We ran r²SCAN molecular dynamics on one impact of a neutral 25 eV Xe atom on Si(100)-(2×1):Br with one Br per dimer Si atom (normal incidence aimed 0.93 Å from Br and 0.70 Å from Si, the first 2.1 Å above the top and the second at the top, slab at 0 K, host's highest atom as depth zero with negative values above it) (remark: one trajectory, not a mean) and found that its depth of the projectile (at 65 fs) is -3.07 Å, its depth of the projectile (at 85.4 fs) is -2.63 Å, its depth of the projectile (at 139.3 fs) is -1.64 Å, its depth of the projectile (at 223.3 fs) is -1.05 Å, its depth of the projectile (at 301.3 fs) is -2.05 Å and its depth of the projectile (at 367.3 fs) is -3.29 Å.
We ran r²SCAN on an O atom (bonded to 2 In and 1 Ga; to 3 In and 1 Ga without the defect; 3.27 Å from the defect) at interstitial H (charge +1; as a hydroxyl; nearest metals In at 2.7 Å, In at 2.7 Å, In at 2.8 Å, In at 2.9 Å and In at 3.0 Å) in amorphous indium-gallium oxide (3:1 In:Ga) (remark: such values missed their lab check; a learned potential made the glass; includes a lasting rearrangement of the glass) and found that its quadrupole coupling C_Q of ¹⁷O is 4.76 MHz and its field-gradient asymmetry η is 0.53.
We ran r²SCAN molecular dynamics on the recoil ejection of S from the surface of initially bare Cu(110), then modified (added S: 8.4 per nm²) (kick along the outward normal to the S atom, which has 4 S-Cu bonds to the surface and is outermost, 0.72 nm² cell at 0 K) (remark: this method missed its lab check on differences between elements' cohesive energies) and found that its threshold recoil energy is 6.13 eV and its ratio of the threshold recoil energy to the frozen-atom removal energy is 1.26.
We ran HSE on Sb at the Si position in disilicon dinitride oxide (Cmc21) (spin-polarized, total moment 1 μB at charge state -2 and 0 μB at charge state -3, not the lowest-energy structure but a metastable one at charge state -3) (remark: one charge is never the lowest (negative U); the same atoms are lower as another defect; such barriers missed their lab check, and real ones can be far lower) and found that its classical capture barrier from the configuration-coordinate curves (electron capture at charge -2) is 0.02 eV and its Marcus capture barrier (electron capture at charge -2) is 0.01 eV.
When Ag/Zn(0001) (single adatom, B step, triangular microfacet) is calculated with transition-state theory on PBEsol with r²SCAN+rVV10's prefactor (remark: the same calculation in r2SCAN+rVV10 missed its lab check on barriers), the rate per path of hopping along the step's foot (25 °C) is 1.2e+07 s⁻¹, the rate per path of hopping along the step's foot (100 °C) is 1.3e+08 s⁻¹, the rate per path of hopping along the step's foot (250 °C) is 2e+09 s⁻¹ and the rate per path of hopping along the step's foot (400 °C) is 9.2e+09 s⁻¹.
When vacancy-mediated Rh diffusion in zirconium carbide (Fm-3m) (on the C sublattice, in a pair with one C vacancy) is calculated with r²SCAN, the magnetic moment of Rh (in the lowest state) is 0 μB, the relaxation volume (in the lowest state) is 15.1 Å³ and the shortest Rh-Zr distance (in the lowest state) is 2.44 Å.
When Sn at the Zr position in m-zirconia (charge -1, spin 1/2, about C1 symmetry, nucleus: O with 2 Zr at 2.01 to 2.12 Å and 1 Sn at 2.07 Å, 2.07 Å from the atom with the most spin) is calculated with DD-PBE0 on HSE06 geometries (remark: this charge is never the stable one), the isotropic ¹⁷O hyperfine coupling a is -62.7 MHz, the axial ¹⁷O hyperfine coupling b (A∥ = a + 2b) is -9.34 MHz, the quadrupole coupling eQVzz/h of ¹⁷O is -2.10 MHz and the net spin on the atom (in its Voronoi cell) is 0.062 electrons.
We ran RPBE//rev-vdW-DF2 on the reaction HCOOH* → HCO* + OH* on Ru(0001) precovered with 1.3 hfac per nm² (1.59 nm² cell, hfac: hexafluoroacetylacetonate) (remark: not checked against measurements; an adsorbed state may be short-lived) and found that its reaction energy (each species adsorbed separately) is -0.05 eV.